First-principles data

When Ti(CH3)Cl3* + SiH3* → Ti(CH3)Cl2* + SiH3Cl* over Si/Ti-terminated C54 TiSi2(131), with the axes ordered a < b < c is calculated with harmonic transition-state theory on RPBE//rev-vdW-DF2 (remark: the barrier may be too low, as DFT didn't follow the whole path), the log10(k_f/s⁻¹) at 200 °C, per site at unit coverages is -3.0, the log10(k_f/s⁻¹) at 300 °C, per site at unit coverages is -0.1, the log10(k_f/s⁻¹) at 400 °C, per site at unit coverages is 1.9 and the log10 of the reverse rate constant in s⁻¹ at 300 °C, per site at unit coverages is -1.7. We ran HISS on substitutional S paired with substitutional Al in Ge (spin magnetic moments of 1 and 0 μB in charge states 0 and -1, respectively) (remark: it has rearranged away from the named sites; such values missed their lab check) and found that its energy released on relaxing charge state 0 from the equilibrium geometry of charge state -1 to its own is 0.63 eV and its energy released on relaxing charge state -1 from the equilibrium geometry of charge state 0 to its own is 0.32 eV. We ran G0W0@r²SCAN + r²SCAN relaxation energies on a substitutional Ni impurity at the Nb site in zeta-Nb2O5 (remark: less sure for a partly filled d or f shell; a charge may not be stable; the host's gap is unsure; a doubtful quasiparticle; not converged with the cell's size; not checked against measurements) and found that its charge-state transition level (2+/+) referenced to the VBM is 1.18 eV. We ran DD-PBE0 on HSE06 geometries on a substitutional N impurity at the O site paired with a substitutional Ag impurity at the Zn site in ZnO (charge -1, spin 1/2, about C3v symmetry, nucleus: O with 4 Zn at 1.95 to 1.99 Å, 3.29 Å from the atom with the most spin, mean of 6 alike) and found that its a_iso(¹⁷O) is 1.69 MHz, its electron–nuclear dipolar coupling constant T for ¹⁷O (A∥ = A_iso + 2T) is -0.18 MHz, its eQV_zz/h at the ¹⁷O nucleus is -0.34 MHz and its Voronoi spin population of the atom is -0.001 electrons. We ran transition-state theory on RPBE with r²SCAN+rVV10's prefactor on a Ni adatom on Pt(111) (remark: the same calculation in r2SCAN+rVV10 missed its lab check on barriers) and found that its rate constant k_hop(25 °C) per path, easiest direction is 6.6e+08 s⁻¹, its rate constant k_hop(100 °C) per path, easiest direction is 3.6e+09 s⁻¹, its rate constant k_hop(250 °C) per path, easiest direction is 2.5e+10 s⁻¹ and its rate constant k_hop(400 °C) per path, easiest direction is 7.2e+10 s⁻¹. We ran r²SCAN ΔSCF on r²SCAN+rVV10 geometries on a C atom (bonded to 3 H and N; C-N 1.47 Å; one of 2 alike) of intact adsorbed Sn(NMe2)4 on Si(100)-(2×1), with one F on each dimer atom (coverage 0.85 per nm²) (remark: its lab check passed, but had no case like this; at best metastable, as a reacted form is lower) and found that its C 1s core-level binding energy (CLBE, from the surface's pre-adsorption vacuum level, aligned to one measured peak) is 291.69 eV. We ran DFT-HSE06 on C on O's site next to La on Hf's site in monoclinic HfO2 (P21/c) (on the O site with 3 Hf neighbours at a mean 2.08 Å, net spin 0 μB at charge +3 and 1 μB at charge +2) (remark: it has rearranged away from the named sites; such energies were too low in their lab check) and found that its vertical transition energy for radiative electron capture, initial charge state +3 is 1.37 eV and its vertical photoionisation energy for electron release from charge state +2 is 4.19 eV. We ran DFT (LDA) on a bilayer of α-In2Se3-type Ga2Te3 (fourfold side down) in AbBcA BcCaB stacking (atomic planes listed from the bottom, A/B/C for anions and a/b/c for cations) (remark: not checked against measurements; rough, as the gap is nearly or fully closed; a layer's own planes slip at some shifts, so it may keep its form only by symmetry) and found that its VB edge position relative to E_vac on the upper side is -5.248 eV and its CBM energy referenced to the top-surface vacuum level is -5.375 eV. We ran rev-vdW-DF2 on the band of the bend of NH bonded to three Ga (the lower in wavenumber of 2 such; one mode per cell) at the reacting site before the step N-H* + HfCl4 → N-HfCl3* + HCl on saturated GaN(10-10) with one Ga–NH2 bond per topmost Ga and one N–H bond per topmost N (cell area 1.0 nm²) and found that its harmonic frequency is 984 cm^-1. We ran r²SCAN+rVV10 on Sc-doped layered hexagonal Zn0.67Mg0.33O with charge-compensating cation vacancies (Sc on 8.33%, vacancies on 4.17% of cation sites), layers held flat (0 GPa, Zn26Mg16Sc4O48 quasirandom supercell, single configuration) (remark: not checked against measurements) and found that its a-axis lattice parameter is 3.454 angstrom and its lattice parameter c is 4.351 angstrom. When solid Fe(C13H15N2)2 (C13H15N2 has SMILES CC(C)(C)[N-]c1cccc2cccnc12) (molecular crystal in the C2/c structure, primitive cell of 4 formula units) is calculated with r²SCAN+rVV10//rev-vdW-DF2 (remark: the same calculation in rev-vdW-DF2 missed its lab check on differences between like compounds), the magnitude of the static lattice energy (vibrations neglected) is 173.9 kJ/mol and the heat of sublimation at 298 K (approximated as static energy − 2RT) is 168.9 kJ/mol. We ran ωB97M-V/SMD//B3LYP-D4 on the aqueous oxidation of the Si-Si bond of Si(OH)3-Si(GeH3)3 (a cluster model of SiGe) by peracetic acid (3 further explicit waters, etchant at 1 mol/L, multistep oxidation) (remark: this method missed its lab check; the change with temperature is unreliable) and found that its maximum Gibbs energy rise from the reactants or any minimum to a later transition state at 80 °C is 83.3 kJ/mol and its log10 k (Eyring, per bond, k in s⁻¹, 80 °C, 1 M etchant) is 0.5. When a Ga atom (bonded to 5 O; to 6 O without the defect; 2.31 Å from the defect) at an O vacancy holding one H (charge -1; as H on metal; the missing O was bonded to 2 In and 2 Ga; nearest metals In at 1.6 Å, In at 2.1 Å, Ga at 2.2 Å, Ga at 2.3 Å and Zn at 3.4 Å) in amorphous In-Ga-Zn oxide (In:Ga:Zn = 2:3:1) is calculated with DFT-r2SCAN (remark: not checked against measurements; a learned potential made the glass; metals trap two of the electrons, and in HSE06 such forms are almost never as stable as charge +1; without the cell's charged background, about 0.2 eV higher per unit of positive charge; with the core hole its sign may differ), the initial-state gallium 1s core-electron binding energy minus its mean value in the film without defects is -0.18 eV and the initial-state contribution to the Ga 1s binding energy shift, referenced to the same atom with no defect present is 0.15 eV. When an Al atom (bonded to 3 C, and to F of the surface) of intact adsorbed AlEt3 on β-Si3N4(0001) with 6.0 F and 6.0 NH per nm² (coverage 0.67 per nm²) is calculated with r²SCAN ΔSCF on r²SCAN+rVV10 geometries (remark: not checked against measurements; at best metastable, as a reacted form is lower), the Al 2p3/2 CLS (reference: Al coordinated to 3 C in a free Et3Al molecule) is -1.23 eV, the initial-state part of the Al 2p3/2 shift (relative to Al bonded to 3 C in gaseous AlEt3) is -0.39 eV and the final-state (screening) part of the Al 2p3/2 shift (relative to Al bonded to 3 C in gaseous AlEt3) is -0.84 eV. We ran r²SCAN+rVV10//rev-vdW-DF2 on SiHI2 adsorbed on Ni/Si-terminated NiSi(111) precovered with 1.3 iPr-amd per nm² (1.54 nm² cell, iPr-amd: N,N'-diisopropylacetamidinate) (remark: the same calculation in rev-vdW-DF2 missed its lab check on clean surfaces) and found that its reaction energy to form it from the gases HI, SiH4 and H2 is -2.79 eV. We ran TASK on r²SCAN geometries on GaAlAs2 (P-4m2) with Mg on 12.5% of the Ga sites (1.4×10²¹ cm⁻³) (ordered alloy, periodic array of neutral dopants, at the undoped r2SCAN lattice, no spin-orbit coupling) (remark: the same calculation in HSE06 missed its lab check) and found that its computed E_g(doped) − E_g(undoped), taken between host-like band edges is 0.150 eV. We ran HSE06 ΔSCF on r²SCAN+rVV10 geometries on a V atom (in C6H16O4V; bonded to 4 O, and to O of the surface) of the adsorbed product of the step O-VO(OiPr)2* + H2O → O-V(OH)2(OiPr)2* (earlier: VO(OiPr)3 binds at O-H and loses OiPr as iPrOH) on α-cristobalite SiO2(101) with 4.9 Q³ silanols/nm² (surface coverage 0.61 nm⁻²) (remark: not checked against measurements; the product may have lower forms; less sure, as electrons probably drifted into a level that the hole pulls down; less sure for a transition metal in a compound) and found that its core-level V 2p3/2 binding-energy shift (relative to V bonded to 4 O in gaseous VO(OiPr)3) is 1.39 eV. We ran DFT-HSE06 on a Si atom (bonded to 1 O at 1.61 Å and 3 Si at 2.33 Å; bonded to the added O; 6.4 Å into the Si from the interface) at interstitial O (charge 0; 7.9 Å into the Si from the interface) in a stack of SiO2 on Si(110) (remark: one small model of the interface) and found that its q_IAO(Si) in the ground state is 0.57 e. We ran RPBE//rev-vdW-DF2 on the reaction Rh(cod)(Cp)* → Rh(cyclo[CH2CH2CHCHCH2CHCHCH])(Cp)* + H* on Rh(111) precovered with 7.6 CO per nm² (1.57 nm² cell, cod: 1,5-cyclooctadiene) (remark: the barrier may be too high, as the path starts above the reactants' lowest state; the reactant is unbound in this method, so this means little) and found that its activation barrier relative to the adsorbed reactant is 0.69 eV. When an O atom (bonded to 3 In and 1 Ga; 2.77 Å from the defect) at an O vacancy holding one H (charge +1; as H on metal; the missing O was bonded to 4 In; nearest metals In at 2.1 Å, In at 2.2 Å, In at 2.6 Å, In at 2.6 Å and In at 3.7 Å) in amorphous indium gallium zinc oxide with an atomic ratio of In:Ga:Zn = 3:1:1 is calculated with DFT-r2SCAN (remark: such values missed their lab check; a learned potential made the glass), the electric quadrupole coupling constant C_Q of the O-17 nucleus is -1.42 MHz and the EFG asymmetry parameter η is 0.49. When a 2-atom Re cluster on monolayer 1T-PtSe2 is calculated with r²SCAN+rVV10 (remark: this method missed its lab check; reactions weren't searched for, so a lower one may exist), the energy of the configuration with broken surface bonds relative to the lowest-energy intact one is -4.67 eV. When the homogeneous gas reaction BBr3 + SiHCl → BBr2SiHBrCl (bond insertion) is calculated with PBE0-D3(BJ)//ωB97X-D3(BJ), the enthalpy change from reactants to products at 298 K is -218.3 kJ/mol. When an O atom (bonded to 2 In and 2 Zn; to 2 In and 3 Zn without the defect; 2.59 Å from the defect) at an O vacancy (charge +2; the missing O was bonded to 1 In and 3 Zn; nearest metals Zn at 2.1 Å, Zn at 2.3 Å, In at 2.6 Å, Zn at 2.9 Å and Zn at 2.9 Å) in amorphous In-Zn-O with In:Zn = 1:2 is calculated with HSE06 on r²SCAN geometries (remark: such values missed their lab check; a learned potential made the glass), the electric quadrupole coupling constant C_Q of the O-17 nucleus is -3.20 MHz. We ran r²SCAN on HSE06 geometries on an O-on-N antisite defect paired with a substitutional F impurity at the O site in Si2N2O (Cmc21, no. 36) (charge +1, spin 1/2, about C1 symmetry, nucleus: O with 2 Si at 1.60 to 1.64 Å, 3.51 Å from the atom with the most spin) (remark: this charge is never the stable one; in a test radical the isotropic part was over 25% off the all-electron value) and found that its a_iso(¹⁷O) is -3.21 MHz and its electron–nuclear dipolar coupling constant T for ¹⁷O (A∥ = A_iso + 2T) is -1.87 MHz.